Calculated properties

r²SCAN gives cubic chromium disulfide [Pa-3] a mean atomic volume of 16.0 Å^3/atom. r2SCAN+D3(BJ)-ATM predicts that ZnAlBO4 [I-4] (at 8 GPa) has an average electronic part of the relative permittivity of 2.979, a polarization-averaged long-wavelength refractive index of 1.726 and a birefringence (ne − no) of -0.005. M06-HF gives trigonal GaSiCN [P3m1] (lattice fixed to that of AlSiCN) a calculated VBM–CBM gap of 9.45 eV. HSE12s predicts that tetragonal AgCuZnGeTe4 [I-4] (biaxially strained by +1.5% in the (001) plane) (remark: doubtful) has a calculated VBM–CBM gap of 0.50 eV.